Relaxed structures from a DFT study of randomly placed In atoms on Cu sites in Cu (Fm-3m); 5.8 per 100 lattice sites

They can include metastable forms, forms that only their symmetry keeps from distorting, and reference structures, such as a clean host or a free molecule. Many lattices were held, and may come from another functional. Learned potentials proposed many of the starting structures, and made any amorphous part.

A periodic cell (196 Cu and 12 In atoms), relaxed in PBEsol with the lattice free:
208
Lattice="3.6302 -9.0159 9.0558 3.6135 -7.2179 -10.8655 12.7026 5.4215 0.013" pbc="T T T"
Cu 9.118 -3.665 -9.153
Cu 5.347 -7.22 -9.086
Cu 7.192 -5.47 -9.149
Cu 10.936 -5.422 -9.066
Cu 12.729 -3.675 -9.007
Cu 16.308 -3.615 -9.027
Cu 14.571 -1.829 -8.965
Cu 8.959 -8.965 -7.364
Cu 5.406 -9.013 -7.26
Cu 7.146 -7.166 -7.321
Cu 10.942 -7.228 -7.302
Cu 5.273 -5.499 -7.282
Cu 9.155 -5.404 -7.344
Cu 16.311 -5.417 -7.252
Cu 3.582 -7.268 -7.228
Cu 12.731 -5.452 -7.235
In 7.13 -3.757 -7.161
Cu 10.976 -3.668 -7.244
Cu 14.497 -3.652 -7.237
Cu 12.724 -1.82 -7.234
Cu 14.557 0.014 -7.177
Cu 5.43 -10.895 -5.542
Cu 7.225 -9.079 -5.537
Cu 5.39 -7.205 -5.475
Cu 16.334 -7.196 -5.471
Cu 16.271 -3.646 -5.481
Cu 14.502 -1.86 -5.461
Cu 9 -10.843 -5.39
In 9.027 -7.173 -5.441
Cu 12.706 -7.216 -5.424
Cu 3.645 -5.417 -5.442
Cu 10.971 -5.38 -5.435
Cu 14.51 -5.439 -5.438
Cu 12.743 -3.639 -5.428
Cu 12.713 0.022 -5.448
Cu 10.874 -8.986 -5.347
Cu 7.104 -5.454 -5.297
Cu 9.12 -3.702 -5.337
Cu 5.311 -3.568 -5.328
Cu 11.031 -1.84 -5.338
Cu 7.187 -1.737 -5.314
Cu 7.244 -10.915 -3.677
Cu 16.355 -8.94 -3.686
Cu 18.149 -7.204 -3.664
Cu 9.152 -1.808 -3.676
Cu 9.012 -12.684 -3.636
Cu 14.598 -10.845 -3.613
In 5.449 -9.056 -3.629
Cu 8.991 -9.04 -3.579
Cu 12.698 -8.926 -3.564
Cu 3.608 -7.247 -3.611
Cu 14.518 -7.185 -3.623
Cu 10.91 -7.127 -3.597
Cu 16.292 -5.473 -3.64
Cu 5.374 -5.406 -3.567
Cu 12.725 -5.394 -3.626
Cu 10.911 -3.653 -3.589
Cu 7.216 -3.642 -3.634
Cu 14.53 -3.635 -3.64
Cu 3.631 -3.516 -3.558
Cu 12.687 -1.894 -3.567
Cu 5.363 -1.726 -3.624
Cu 10.933 0.013 -3.639
In 14.493 0.016 -3.565
Cu 7.262 0.106 -3.643
Cu 12.662 1.897 -3.623
Cu 10.78 -10.839 -3.531
Cu 7.225 -7.141 -3.495
Cu 9.059 -5.362 -3.518
Cu 10.827 -12.737 -1.888
Cu 8.898 -10.853 -1.896
Cu 12.769 -10.841 -1.912
Cu 14.498 -8.98 -1.881
Cu 10.84 -8.881 -1.913
Cu 8.98 -14.473 -1.838
Cu 7.217 -12.651 -1.839
Cu 14.521 -12.711 -1.825
Cu 5.477 -10.881 -1.756
In 16.393 -10.803 -1.788
Cu 18.202 -8.945 -1.821
Cu 9.047 -7.167 -1.788
Cu 16.41 -7.198 -1.843
Cu 12.672 -7.132 -1.84
Cu 3.702 -5.421 -1.769
Cu 7.22 -5.36 -1.756
Cu 10.885 -5.41 -1.778
Cu 14.525 -5.344 -1.847
Cu 12.678 -3.653 -1.789
Cu 5.387 -3.604 -1.769
Cu 9.116 -3.644 -1.767
Cu 1.781 -3.459 -1.799
Cu 14.5 -1.964 -1.774
In 7.28 -1.772 -1.801
Cu 10.871 -1.836 -1.809
Cu 3.609 -1.732 -1.797
Cu 12.564 -0.016 -1.788
Cu 5.392 0.082 -1.809
Cu 9.187 0.059 -1.822
Cu 10.925 1.836 -1.816
Cu 12.678 3.653 -1.818
Cu 7.274 -8.998 -1.743
Cu 5.426 -7.186 -1.73
Cu 16.318 -3.641 -1.739
In 10.771 -10.762 -0.184
Cu 8.926 -12.699 -0.064
Cu 12.679 -8.966 -0.087
Cu 7.183 -14.453 -0.005
Cu 7.262 -10.808 0.026
Cu 14.531 -10.812 -0.008
Cu 5.482 -9.017 0.019
Cu 8.99 -8.912 0.019
Cu 3.658 -7.305 0.033
Cu 7.229 -7.182 -0.005
Cu 10.877 -7.197 0.009
In 14.561 -7.169 0.023
Cu 5.41 -5.408 0.033
Cu 9.072 -5.423 0.015
Cu 12.649 -5.363 0.038
Cu 16.422 -5.343 0.05
Cu 10.878 -3.632 0.018
Cu 3.603 -3.521 -0.021
Cu 12.63 -1.891 0.017
Cu 1.761 -1.765 0.01
Cu 5.38 -1.737 0.039
Cu 3.573 0.004 -0.013
Cu 10.91 0.008 0.032
In 14.489 -0.018 0.016
Cu 7.304 0.094 0.029
Cu 5.438 1.758 0.004
Cu 9.139 1.81 -0.001
Cu 12.666 1.855 0.021
Cu 10.95 3.568 0.014
Cu 16.463 -8.987 0.102
Cu 18.186 -7.185 0.052
Cu 14.507 -3.65 0.054
Cu 7.254 -3.642 0.081
Cu 9.163 -1.784 0.053
Cu 5.321 -3.587 1.708
Cu 7.276 -1.71 1.713
Cu 7.25 -12.603 1.832
Cu 5.491 -10.77 1.83
Cu 7.242 -8.957 1.829
Cu 5.428 -7.234 1.812
Cu 9.055 -7.194 1.813
Cu 7.235 -5.49 1.765
Cu 3.651 -5.448 1.849
Cu 10.886 -5.428 1.823
Cu 9.137 -3.618 1.777
Cu 12.688 -3.625 1.843
Cu 3.558 -1.755 1.788
Cu 10.914 -1.811 1.838
Cu 5.432 0.034 1.782
Cu 9.131 0.025 1.801
Cu 10.911 1.799 1.83
Cu 8.972 -10.741 1.878
In 12.818 -10.748 1.929
Cu 14.642 -8.96 1.897
Cu 10.827 -8.931 1.865
Cu 12.668 -7.204 1.873
Cu 16.44 -7.141 1.902
Cu 14.527 -5.341 1.905
Cu 1.807 -3.561 1.857
Cu 16.349 -3.608 1.85
Cu 14.497 -1.89 1.874
Cu 12.652 -0.011 1.878
In 7.151 -3.587 3.521
Cu 5.489 -12.539 3.617
Cu 7.228 -10.75 3.647
Cu 5.443 -8.987 3.623
Cu 9.041 -8.951 3.647
Cu 3.607 -7.252 3.612
Cu 7.234 -7.201 3.633
Cu 10.888 -7.187 3.639
Cu 14.55 -7.164 3.636
Cu 5.377 -5.496 3.624
Cu 9.096 -5.479 3.592
Cu 12.707 -5.413 3.639
Cu 16.357 -5.357 3.647
Cu 3.633 -3.628 3.58
Cu 10.937 -3.622 3.597
Cu 12.703 -1.809 3.638
Cu 9.134 -1.739 3.583
Cu 10.904 0.009 3.637
Cu 14.516 -0.021 3.586
Cu 12.727 -8.915 3.719
Cu 14.504 -3.604 3.664
Cu 5.436 -10.764 5.431
Cu 7.225 -8.974 5.437
Cu 5.403 -7.243 5.43
Cu 9.054 -7.196 5.443
Cu 12.766 -7.195 5.445
Cu 3.615 -5.445 5.384
Cu 14.52 -5.378 5.419
Cu 12.709 -3.602 5.428
Cu 16.331 -3.589 5.422
Cu 14.516 -1.784 5.404
Cu 10.953 -1.735 5.44
Cu 7.185 -5.496 5.495
Cu 10.962 -5.491 5.451
In 9.131 -3.634 5.542
Cu 5.397 -9.02 7.239
Cu 7.2 -7.26 7.246
Cu 3.609 -7.22 7.204
Cu 12.754 -5.462 7.209
Cu 14.564 -3.579 7.165
Cu 10.931 -7.234 7.251
Cu 9.076 -5.534 7.313
Cu 16.284 -3.599 9.051

A periodic cell (196 Cu and 12 In atoms), relaxed in PBEsol with the lattice free:
208
Lattice="3.6275 -7.233 -10.8678 -10.8689 3.6157 -7.2401 7.2473 10.846 -3.6228" pbc="T T T"
Cu 0.046 7.213 -21.648
Cu -1.641 3.637 -19.937
Cu 0.08 5.433 -19.914
In -3.663 3.62 -18.195
Cu 0.123 3.641 -18.154
Cu 0.082 7.205 -18.194
Cu -1.664 1.746 -18.127
Cu 1.881 5.444 -18.136
Cu -1.714 5.511 -18.145
Cu -5.361 -1.796 -18.02
Cu -3.489 0.006 -18.039
Cu 3.498 1.829 -16.356
Cu -5.356 -3.604 -16.299
Cu -7.214 -1.803 -16.275
Cu -3.543 -1.78 -16.287
Cu -1.739 0.016 -16.274
Cu 0.121 1.741 -16.29
Cu 5.338 3.646 -16.337
Cu 1.794 3.652 -16.294
Cu 3.609 5.404 -16.296
Cu 0.123 5.549 -16.292
Cu -1.837 7.179 -16.289
Cu 1.954 7.205 -16.297
In 0.04 8.992 -16.313
Cu -5.386 -0.039 -16.229
Cu -3.576 1.743 -16.196
In -1.652 3.642 -16.192
Cu -3.647 5.496 -16.25
In -0.05 -3.65 -14.488
Cu -3.56 -3.623 -14.507
Cu -5.313 -1.829 -14.527
Cu 1.768 -1.79 -14.514
Cu -1.841 -1.748 -14.465
Cu 3.464 -0.057 -14.492
Cu -7.223 0.003 -14.522
Cu 0.01 -0.017 -14.47
Cu -5.391 1.789 -14.461
Cu 1.789 1.806 -14.459
Cu 3.499 3.69 -14.453
Cu 5.383 5.391 -14.462
Cu -5.399 5.461 -14.48
Cu -3.595 7.247 -14.483
Cu -1.837 9.026 -14.453
Cu -3.575 -0.001 -14.449
Cu -1.746 1.745 -14.394
In 5.289 1.787 -14.361
Cu -3.612 3.626 -14.403
Cu 0.128 3.646 -14.363
Cu 7.254 3.671 -14.432
Cu -1.776 5.503 -14.391
Cu 1.82 5.476 -14.438
Cu 0.033 7.21 -14.389
Cu 3.633 7.206 -14.436
Cu 1.901 9.015 -14.428
Cu 3.445 -1.857 -12.701
Cu 5.364 -0.236 -12.74
Cu -5.333 0.015 -12.678
Cu 1.693 -0.011 -12.663
Cu -7.171 1.746 -12.696
Cu -3.573 1.811 -12.676
Cu 7.327 1.93 -12.671
Cu -5.41 3.624 -12.701
Cu -1.776 3.621 -12.67
Cu 9.098 3.646 -12.676
Cu -3.588 5.428 -12.678
Cu -5.335 7.213 -12.705
Cu -3.587 9.017 -12.689
Cu 0.013 9.044 -12.668
Cu -1.853 10.795 -12.683
Cu -0.042 -5.507 -12.62
Cu -1.887 -3.648 -12.603
Cu 1.708 -3.583 -12.562
Cu -3.585 -1.81 -12.649
Cu -0.063 -1.78 -12.587
Cu -1.795 -0.004 -12.623
Cu 0.008 1.811 -12.625
Cu 3.445 1.882 -12.59
Cu 1.784 3.667 -12.587
Cu 5.382 3.708 -12.601
Cu 0.009 5.448 -12.618
Cu 3.587 5.441 -12.618
Cu 7.2 5.413 -12.645
Cu 1.822 7.24 -12.626
Cu 5.399 7.187 -12.643
Cu -1.8 7.253 -12.647
Cu 3.645 8.998 -12.648
Cu -7.213 -0.025 -10.873
Cu -3.594 -0.009 -10.857
Cu -9.11 1.735 -10.887
Cu -5.344 1.811 -10.93
Cu -1.82 1.81 -10.862
Cu 5.408 1.944 -10.861
Cu -3.59 3.616 -10.902
Cu 7.258 3.638 -10.855
Cu -7.144 3.701 -10.901
Cu -5.35 5.418 -10.899
Cu -1.815 5.423 -10.884
Cu 9.024 5.408 -10.922
Cu -3.582 7.217 -10.88
Cu -0.016 7.246 -10.871
Cu 7.215 7.191 -10.881
Cu -5.279 9.036 -10.86
Cu -1.813 9.033 -10.878
Cu 1.809 9.023 -10.862
Cu -3.548 10.858 -10.864
Cu 1.744 -5.415 -10.766
Cu -0.087 -3.657 -10.816
Cu 1.687 -1.857 -10.775
Cu -1.839 -1.83 -10.824
Cu -0.041 0.001 -10.802
In 3.59 -0.017 -10.809
Cu 1.706 1.856 -10.784
Cu -0.043 3.631 -10.845
Cu 3.578 3.649 -10.817
Cu 1.779 5.445 -10.832
Cu 5.416 5.422 -10.83
Cu 3.604 7.218 -10.832
Cu -0.001 10.786 -10.843
Cu -1.826 12.668 -10.829
Cu 3.567 -3.576 -10.731
Cu 5.443 -1.891 -10.657
Cu -5.357 -0.065 -9.052
Cu -1.857 -0.013 -9.062
In -7.211 1.815 -9.065
Cu -3.623 1.803 -9.071
Cu -1.846 3.611 -9.078
Cu 1.762 3.646 -9.065
Cu -9.037 3.656 -9.066
Cu -5.33 3.667 -9.071
Cu -3.584 5.421 -9.083
Cu -0.054 5.428 -9.092
Cu 3.602 5.406 -9.073
Cu 7.278 5.414 -9.077
Cu -5.339 7.191 -9.07
Cu -1.823 7.225 -9.099
Cu 1.755 7.233 -9.089
Cu 5.437 7.201 -9.094
Cu -7.005 9.008 -9.123
Cu -3.562 9.029 -9.068
Cu -0.041 9.027 -9.091
Cu 3.602 9.043 -9.088
Cu -1.786 10.847 -9.081
Cu 1.782 10.823 -9.093
Cu 0.007 12.645 -9.1
Cu 1.758 -3.645 -9.025
Cu -0.074 -1.841 -9.027
Cu 1.718 -0.006 -8.96
Cu -0.069 1.818 -9.047
Cu 3.626 1.878 -9.003
Cu 5.449 3.652 -9.047
Cu -7.148 5.402 -9.048
Cu 3.607 -1.853 -8.94
Cu 5.486 0.013 -8.922
Cu 3.596 7.212 -7.429
Cu 1.774 -1.886 -7.296
Cu -1.847 -1.847 -7.255
Cu -3.625 -0.036 -7.266
Cu -0.109 -0.009 -7.301
Cu 3.679 0.016 -7.287
Cu -1.858 1.8 -7.285
Cu 1.776 1.881 -7.323
Cu -3.626 3.619 -7.265
Cu -0.054 3.62 -7.304
Cu 3.627 3.621 -7.304
Cu -5.383 5.438 -7.251
Cu -1.837 5.415 -7.3
Cu 1.72 5.422 -7.33
Cu 5.502 5.436 -7.311
Cu -3.575 7.213 -7.274
Cu -0.081 7.229 -7.319
Cu 7.264 7.21 -7.286
Cu -1.823 9.033 -7.285
Cu 1.707 9.043 -7.334
Cu 5.493 8.999 -7.346
Cu -0.056 10.835 -7.279
Cu 3.58 10.875 -7.328
Cu 1.719 12.577 -7.281
Cu -5.379 1.792 -7.224
Cu -7.22 3.685 -7.215
Cu 1.779 -3.597 -5.467
Cu -0.056 -1.878 -5.506
Cu -1.835 -0.037 -5.491
In 1.815 -0.001 -5.481
Cu -3.639 1.745 -5.52
Cu -0.085 1.844 -5.497
Cu 3.697 1.882 -5.498
Cu -5.472 3.616 -5.501
Cu -1.835 3.616 -5.537
Cu 1.739 3.585 -5.495
Cu -0.087 5.405 -5.52
Cu -3.626 5.468 -5.49
Cu -1.82 7.204 -5.47
Cu 1.605 7.229 -5.547
In 3.649 8.974 -5.519
In 3.631 5.474 -5.443
Cu 5.616 7.235 -5.435
Cu 7.285 9.067 -5.43
Cu 5.406 10.808 -5.421
Cu 1.664 5.471 -3.751
Cu -0.06 -0.072 -3.662
Cu -1.849 1.722 -3.727
Cu 1.862 1.866 -3.671
Cu 3.765 3.548 -3.66
Cu -0.109 3.649 -3.731
Cu 5.532 9.057 -3.571
Cu 3.726 7.237 -3.472
In -0.09 1.791 -1.802
In 1.911 3.772 -1.813

A periodic cell (196 Cu and 12 In atoms), relaxed in PBEsol with the lattice free:
208
Lattice="0.008 7.2236 10.8746 0.0035 -10.8336 7.2485 14.4623 0.0018 0.0096" pbc="T T T"
Cu 0.017 -1.781 1.8
Cu 3.66 -1.781 1.794
Cu 7.234 -1.773 1.804
In 10.789 -1.783 1.794
Cu 1.831 0.022 1.777
Cu 5.442 -0.029 1.817
Cu 12.71 0.031 1.767
Cu 8.952 0.068 1.815
Cu 14.46 -3.629 3.549
Cu 1.877 -1.755 3.528
Cu 0.02 0.095 3.529
Cu 9.025 -5.392 3.615
Cu 12.652 -5.4 3.628
Cu 3.647 -3.568 3.571
Cu 7.227 -3.574 3.597
Cu 5.449 -1.794 3.601
Cu 12.643 -1.761 3.605
Cu 3.666 -0.009 3.597
Cu 1.91 1.734 3.631
Cu 12.56 1.719 3.636
Cu 5.428 1.794 3.648
Cu 10.829 -3.615 3.683
Cu 8.966 -1.78 3.69
Cu 7.216 -0.004 3.661
Cu 10.785 0.023 3.709
Cu 9.019 1.748 3.734
Cu 5.397 -7.222 5.235
Cu 1.776 -7.248 5.331
Cu 9.088 -7.219 5.342
Cu 3.628 -5.407 5.261
Cu 7.24 -5.346 5.345
Cu 1.815 -3.644 5.289
Cu 12.656 -7.229 5.375
Cu 10.837 -5.42 5.389
Cu 14.434 -5.411 5.376
Cu 5.463 -3.587 5.358
Cu 9.031 -3.605 5.403
Cu 12.615 -3.627 5.407
Cu 3.642 -1.76 5.362
Cu 7.211 -1.816 5.435
Cu 10.836 -1.802 5.438
In 0.022 -1.73 5.39
Cu 5.42 -0.007 5.399
Cu 1.933 0.056 5.444
Cu 3.687 1.798 5.448
Cu 7.199 1.821 5.441
Cu 5.424 3.613 5.448
Cu 9.004 -0.014 5.496
Cu 12.576 0.05 5.454
Cu 0.021 1.657 5.528
Cu 10.809 1.812 5.494
Cu 1.921 3.578 5.5
Cu 12.586 3.593 5.574
In 7.167 -7.249 7.145
Cu 10.88 -7.237 7.139
Cu 1.728 -5.439 7.095
Cu 0.013 -10.811 7.246
Cu 5.418 -9.188 7.217
Cu 1.784 -9.076 7.204
Cu 9.081 -9.107 7.161
Cu 12.645 -9.037 7.185
Cu 14.437 -7.281 7.152
In 3.653 -7.213 7.222
Cu 12.598 -5.42 7.154
Cu 5.496 -5.319 7.242
Cu 9.097 -5.339 7.198
In 3.588 -3.608 7.249
Cu 7.251 -3.609 7.239
Cu 10.857 -3.602 7.21
Cu 14.453 -3.566 7.204
Cu 9.025 -1.887 7.187
Cu 3.736 -0.009 7.24
Cu 7.121 0.013 7.158
Cu 10.86 -0.005 7.226
Cu 1.893 1.824 7.232
Cu 5.437 1.829 7.248
Cu 8.982 1.883 7.187
Cu 0.036 3.517 7.179
Cu 7.203 3.636 7.236
Cu 1.824 -1.757 7.261
Cu 5.483 -1.796 7.251
Cu 12.602 -1.793 7.285
Cu 14.416 0.045 7.331
Cu 12.63 1.797 7.278
Cu 3.679 3.603 7.268
Cu 10.794 3.627 7.264
Cu 10.887 -9.157 9.035
Cu 14.454 -9.032 8.978
Cu 12.539 -7.284 9.015
In 14.455 -5.363 9.02
Cu 10.843 -1.864 9.044
In 8.896 -0.005 8.99
Cu 10.839 1.853 9.009
Cu 12.601 3.58 9.038
In 0.054 5.375 9.021
Cu 7.212 5.415 9.036
Cu 3.666 -9.093 9.091
Cu 7.17 -9.086 9.118
Cu 1.841 -7.301 9.089
Cu 7.231 -5.341 9.129
Cu 10.927 -5.324 9.07
Cu 9.048 -3.611 9.075
Cu 12.607 -3.545 9.076
Cu 7.16 -1.909 9.099
Cu 14.415 -1.849 9.112
In 1.847 0.021 9.139
Cu 5.481 0 9.104
Cu 12.684 0.006 9.06
Cu 3.754 1.839 9.106
Cu 7.13 1.902 9.073
Cu 14.438 1.887 9.095
Cu 1.924 3.531 9.08
Cu 8.994 3.608 9.052
Cu 5.421 3.669 9.08
Cu 3.622 5.415 9.066
Cu 10.829 5.393 9.059
Cu 5.439 -7.208 9.191
In 9.165 -7.23 9.159
Cu 3.609 -5.416 9.21
Cu 5.449 -3.638 9.163
Cu 1.832 -3.513 9.191
Cu 3.742 -1.791 9.185
Cu 10.821 3.555 10.823
Cu 8.971 5.416 10.795
Cu 3.632 -7.25 10.912
Cu 5.442 -5.417 10.934
Cu 7.232 -3.626 10.948
Cu 10.841 -3.572 10.927
Cu 12.705 -1.869 10.939
Cu 5.45 1.835 10.934
Cu 8.951 1.883 10.924
Cu 12.713 1.887 10.896
Cu 3.665 3.631 10.91
Cu 7.196 3.657 10.882
Cu 1.885 5.412 10.929
Cu 12.665 5.395 10.859
Cu 5.434 5.451 10.868
Cu 3.619 7.21 10.855
In 14.435 -7.341 11.024
Cu 7.208 -7.213 10.955
Cu 10.942 -7.22 11.006
Cu 1.873 -5.393 10.986
Cu 9.064 -5.33 10.957
Cu 12.589 -5.349 10.977
Cu 0.015 -3.587 10.999
Cu 3.65 -3.599 10.952
Cu 8.98 -1.884 10.955
Cu 1.826 -1.829 11.003
Cu 5.465 -1.817 10.962
Cu 3.723 0.018 10.992
Cu 7.172 -0.001 10.981
In 10.911 0.013 10.992
Cu 14.401 0.01 10.957
Cu 1.856 1.866 10.977
Cu 0.052 3.588 10.955
Cu 9.034 -7.192 12.683
Cu 3.673 -5.429 12.696
Cu 7.233 -5.421 12.711
Cu 10.824 -5.389 12.737
Cu 1.845 -3.616 12.729
Cu 5.443 -3.63 12.711
Cu 0.011 -1.789 12.722
Cu 3.648 -1.816 12.714
Cu 7.237 -1.825 12.743
Cu 1.817 0.006 12.686
Cu 0.019 1.797 12.705
Cu 3.653 1.834 12.714
Cu 7.216 1.823 12.715
Cu 1.851 3.636 12.71
Cu 8.957 3.6 12.697
Cu 12.698 3.593 12.702
Cu 5.452 3.655 12.682
Cu 0.011 -5.381 12.793
Cu 9.034 -3.622 12.754
Cu 12.649 -3.603 12.754
Cu 10.842 -1.871 12.793
Cu 5.449 0.001 12.757
Cu 8.982 0.006 12.767
Cu 12.727 0.012 12.807
Cu 10.835 1.905 12.766
Cu 1.917 -5.44 14.447
Cu 3.601 -0.012 14.431
Cu 1.811 1.8 14.439
Cu 5.45 1.849 14.447
Cu 5.425 -5.426 14.492
Cu 9.024 -5.437 14.51
Cu 12.598 -5.416 14.484
Cu 7.228 -3.657 14.484
Cu 0.023 -3.553 14.458
Cu 3.647 -3.634 14.472
Cu 10.838 -3.636 14.536
Cu 1.831 -1.812 14.463
Cu 5.436 -1.848 14.466
Cu 9.039 -1.827 14.506
Cu 12.664 -1.81 14.512
Cu 0.023 -0.007 14.497
Cu 7.249 0 14.5
Cu 10.858 0.014 14.47
Cu 3.647 -1.857 16.217
Cu 7.226 -1.897 16.21
Cu 10.854 -1.801 16.247
Cu 5.421 -3.656 16.269
Cu 1.882 -3.575 16.275
Cu 9.035 -3.643 16.263
Cu 12.635 -3.583 16.283
Cu 0.014 -1.827 16.266
Cu 10.858 -3.591 18.011
Cu 7.246 -3.625 18.088
